Calculated properties

tetragonal CdGe<sub>2</sub>OS<sub>6</sub>Sr<sub>2</sub> (P-42<sub>1</sub>m), on the r2SCAN structure by r²SCANh => calculated least direct gap 3.64 eV [expt.: band gap = 2.95 eV (tetragonal)]
Ba2HgS5 (Pnma) by MS2 => calculated least direct gap 2.21 eV
tetragonal Ba<sub>4</sub>Ga<sub>4</sub>Se<sub>12</sub>Sn (P-42<sub>1</sub>c) by HSE06+D3 => calculated least direct gap 2.51 eV [expt.: band gap = 2.16 eV (tetragonal)]
monoclinic Li<sub>2</sub>SO<sub>4</sub>·H<sub>2</sub>O (P2<sub>1</sub>) by vdW-DF2 => calculated least direct gap 5.36 eV